Relaxed structures from a DFT study of Cl substituting for Ti at the coincidence interface of C54 TiSi2(001) with N-terminated wurtzite AlN(000-1)

They can include metastable forms and reference structures, such as a clean host or a free molecule. Learned potentials proposed many of the starting structures, and made any amorphous part.

A slab (Al36ClN36Si54Ti26, net moment 5 μB), relaxed in r2SCAN with the first 30 atoms held:
153
Lattice="9.5153 0 0 4.7153 8.2648 0 0 0 36.82" pbc="T T F"
N 11.582 5.033 13.535
N 3.676 2.253 13.556
N 5.257 5.02 13.551
N 8.428 5.037 13.63
N 9.986 7.765 13.648
N 6.824 7.767 13.685
N 6.841 2.275 13.767
N 10.032 2.282 13.76
N 13.161 7.754 13.779
Al 3.707 0.455 14.214
Al 2.186 3.245 14.186
Al 5.184 3.232 14.203
Al 3.673 5.826 14.19
Al 6.824 5.908 14.205
Al 10.04 5.924 14.163
Al 0.548 0.425 14.349
Al 6.831 0.414 14.312
Al 8.44 3.239 14.296
Si 3.765 4.089 16.39
Si 3.748 1.201 16.672
Si 6.241 5.48 16.676
Si 10.752 5.456 16.682
Si 6.358 0.007 16.789
Ti 6.246 2.646 16.754
Ti 10.914 2.659 16.809
Si 8.569 3.918 16.786
Ti 8.534 6.824 16.816
Ti 13.298 6.858 16.801
Si 6.066 8.249 16.817
Si 8.641 1.272 16.925
N 3.696 0.432 6.528
N 8.441 3.187 6.499
N 3.669 5.942 6.545
N 0.526 0.437 6.555
N 6.869 0.432 6.554
N 2.096 3.186 6.564
N 5.265 3.186 6.575
N 6.841 5.941 6.559
N 10.014 5.939 6.577
Al 3.642 2.225 6.865
Al 6.913 2.297 6.88
Al 10.008 2.322 6.858
Al 8.396 4.971 6.864
Al 11.655 5.004 6.868
Al 5.232 5.07 6.871
Al 13.173 7.72 6.882
Al 6.877 7.775 6.862
Al 9.947 7.81 6.881
N 6.842 2.248 8.828
N 10.021 2.239 8.833
N 3.698 2.28 8.841
N 5.268 4.997 8.841
N 8.435 5.028 8.834
N 11.573 5.025 8.845
N 6.791 7.782 8.829
N 10.029 7.77 8.829
N 13.168 7.815 8.828
Al 3.69 0.428 9.231
Al 3.665 5.951 9.218
Al 0.517 0.437 9.348
Al 6.874 0.435 9.344
Al 2.085 3.178 9.251
Al 5.275 3.176 9.316
Al 8.442 3.177 9.264
Al 6.841 5.947 9.273
Al 10.006 5.944 9.311
N 3.693 0.416 11.195
N 2.082 3.177 11.205
N 5.285 3.175 11.234
N 3.671 5.963 11.187
N 6.847 5.952 11.212
N 10.001 5.952 11.223
N 0.515 0.435 11.293
N 6.877 0.437 11.289
N 8.438 3.177 11.252
Al 11.599 5.026 11.628
Al 3.678 2.254 11.653
Al 5.258 5.029 11.651
Al 8.423 5.026 11.694
Al 6.833 7.773 11.734
Al 9.986 7.777 11.714
Al 6.856 2.273 11.765
Al 10.032 2.275 11.755
Al 13.173 7.762 11.775
Si 4.936 3.344 18.815
Ti 12.134 4.733 18.786
Ti 5.008 0.597 18.875
Si 2.699 1.999 18.884
Si 7.395 1.99 18.919
Si 9.741 3.341 18.932
Ti 7.373 4.74 18.888
Si 5.032 6.126 18.868
Si 9.794 6.129 18.896
Si 7.311 7.481 18.912
Si 12.082 7.473 18.919
Ti 9.779 0.601 19.024
Ti 2.632 0.608 21.049
Ti 7.4 0.595 21.042
Si 5.046 2.019 21.004
Si 7.345 3.342 21.032
Si 2.58 3.356 21.01
Ti 5.001 4.723 21.001
Si 7.413 6.126 21.047
Si 12.158 6.1 21.012
Si 9.701 7.479 21.045
Si 9.794 2.013 21.086
Ti 9.749 4.742 21.055
Si 4.953 7.434 21.062
Si 6.157 1.274 23.142
Si 6.22 4.073 23.143
Si 3.773 5.397 23.137
Si 13.334 8.186 23.143
Si 1.422 1.279 23.192
Ti 3.815 2.661 23.16
Ti 8.568 2.69 23.174
Si 10.99 4.057 23.186
Si 8.526 5.401 23.198
Ti 6.178 6.793 23.166
Ti 10.929 6.787 23.178
Si 8.577 8.188 23.181
Si 8.58 1.26 25.231
Ti 6.165 2.682 25.249
Ti 10.958 2.654 25.349
Si 3.786 4.076 25.28
Si 6.174 5.386 25.289
Ti 8.561 6.799 25.334
Ti 13.33 6.799 25.259
Si 6.225 8.178 25.278
Si 10.9 8.206 25.312
Si 3.82 1.288 25.364
Si 8.622 4.035 25.39
Si 10.916 5.409 25.354
Si 7.388 1.974 27.239
Si 4.989 3.525 27.342
Si 12.182 7.614 27.348
Ti 9.773 0.544 27.367
Si 5.055 6.124 27.4
Si 2.625 1.727 27.453
Ti 7.338 4.674 27.536
Ti 12.137 4.732 27.527
Si 9.654 6.016 27.453
Si 7.329 7.494 27.544
Ti 5.084 0.609 27.601
Si 9.748 3.188 27.614
Si 3.673 2.885 29.211
Si 11.268 6.774 29.32
Ti 8.328 1.793 29.439
Si 4.19 7.279 29.432
Si 6.086 3.066 29.516
Ti 9.8 4.695 29.614
Si 8.018 6.452 29.57
Si 5.916 5.457 29.739
Cl 9.425 2.99 31.249

A slab (Al36N36Si54Ti27, net moment 5 μB), relaxed in r2SCAN with the first 30 atoms held:
153
Lattice="9.5153 0 0 4.7153 8.2648 0 0 0 36.82" pbc="T T F"
N 11.582 5.033 13.535
N 3.676 2.253 13.556
N 5.257 5.02 13.551
N 8.428 5.037 13.63
N 9.986 7.765 13.648
N 6.824 7.767 13.685
N 6.841 2.275 13.767
N 10.032 2.282 13.76
N 13.161 7.754 13.779
Al 3.707 0.455 14.214
Al 2.186 3.245 14.186
Al 5.184 3.232 14.203
Al 3.673 5.826 14.19
Al 6.824 5.908 14.205
Al 10.04 5.924 14.163
Al 0.548 0.425 14.349
Al 6.831 0.414 14.312
Al 8.44 3.239 14.296
Si 3.765 4.089 16.39
Si 3.748 1.201 16.672
Si 6.241 5.48 16.676
Si 10.752 5.456 16.682
Si 6.358 0.007 16.789
Ti 6.246 2.646 16.754
Ti 10.914 2.659 16.809
Si 8.569 3.918 16.786
Ti 8.534 6.824 16.816
Ti 13.298 6.858 16.801
Si 6.066 8.249 16.817
Si 8.641 1.272 16.925
N 3.696 0.432 6.528
N 8.441 3.187 6.499
N 3.669 5.942 6.546
N 0.526 0.437 6.556
N 6.869 0.432 6.555
N 2.096 3.186 6.564
N 5.265 3.187 6.576
N 6.841 5.941 6.559
N 10.013 5.939 6.577
Al 3.642 2.225 6.865
Al 6.912 2.297 6.88
Al 10.008 2.322 6.859
Al 8.395 4.972 6.864
Al 11.655 5.005 6.869
Al 5.234 5.07 6.87
Al 13.173 7.72 6.882
Al 6.877 7.774 6.862
Al 9.947 7.809 6.881
N 6.842 2.248 8.828
N 10.021 2.239 8.833
N 3.698 2.281 8.841
N 5.267 4.997 8.841
N 8.436 5.028 8.835
N 11.573 5.024 8.845
N 6.791 7.783 8.83
N 10.029 7.77 8.83
N 13.168 7.815 8.829
Al 3.69 0.428 9.231
Al 3.665 5.951 9.218
Al 0.517 0.437 9.348
Al 6.874 0.435 9.345
Al 2.085 3.178 9.252
Al 5.274 3.177 9.316
Al 8.442 3.177 9.264
Al 6.841 5.947 9.271
Al 10.006 5.944 9.311
N 3.693 0.416 11.196
N 2.082 3.177 11.205
N 5.285 3.175 11.234
N 3.671 5.963 11.188
N 6.847 5.952 11.212
N 10.001 5.952 11.223
N 0.515 0.435 11.294
N 6.877 0.437 11.289
N 8.438 3.177 11.253
Al 11.599 5.026 11.629
Al 3.679 2.254 11.653
Al 5.259 5.029 11.65
Al 8.423 5.027 11.694
Al 6.833 7.773 11.734
Al 9.986 7.777 11.714
Al 6.856 2.273 11.764
Al 10.032 2.275 11.756
Al 13.173 7.762 11.775
Si 4.939 3.345 18.821
Ti 12.135 4.735 18.784
Ti 5.008 0.601 18.874
Si 2.698 2 18.878
Si 7.397 1.99 18.926
Si 9.738 3.336 18.928
Ti 7.373 4.738 18.89
Si 5.034 6.127 18.874
Si 9.795 6.131 18.888
Si 7.312 7.48 18.911
Si 12.082 7.475 18.923
Ti 9.78 0.598 19.028
Ti 2.631 0.612 21.038
Si 5.051 2.018 21.008
Si 7.349 3.345 21.048
Si 2.585 3.357 20.997
Ti 5.006 4.723 21.014
Ti 9.75 4.748 21.037
Si 7.407 6.127 21.045
Si 12.169 6.095 21.014
Si 9.701 7.482 21.035
Ti 7.403 0.596 21.057
Si 9.794 2.021 21.082
Si 4.95 7.437 21.083
Si 10.987 4.069 23.147
Si 1.409 1.263 23.174
Si 6.154 1.276 23.165
Ti 3.811 2.67 23.154
Ti 8.572 2.671 23.19
Si 6.217 4.071 23.174
Si 3.782 5.406 23.155
Si 8.537 5.403 23.165
Ti 6.184 6.798 23.191
Ti 10.937 6.805 23.164
Si 8.58 8.208 23.161
Si 13.337 8.201 23.191
Si 3.784 1.295 25.319
Si 8.535 1.281 25.342
Ti 6.187 2.673 25.298
Ti 10.951 2.676 25.269
Si 8.592 4.048 25.322
Si 3.86 4.059 25.31
Si 6.16 5.403 25.33
Si 10.923 5.412 25.278
Ti 8.541 6.803 25.272
Ti 13.331 6.79 25.298
Si 6.163 8.194 25.327
Si 10.927 8.207 25.309
Si 2.509 1.929 27.397
Si 9.83 3.402 27.403
Si 5.041 3.51 27.444
Ti 12.096 4.693 27.434
Si 9.749 6.186 27.397
Si 7.345 7.455 27.388
Si 12.137 7.463 27.389
Ti 9.736 0.612 27.506
Ti 4.984 0.682 27.504
Si 7.275 1.955 27.461
Ti 7.452 4.718 27.468
Si 4.959 5.987 27.58
Si 3.683 2.802 29.201
Si 8.601 2.666 29.265
Si 12.289 6.182 29.444
Ti 7.408 0.441 29.519
Ti 2.601 0.524 29.478
Ti 9.852 4.859 29.474
Si 7.504 6.266 29.5
Si 9.697 7.453 29.535
Si 4.994 7.359 29.551
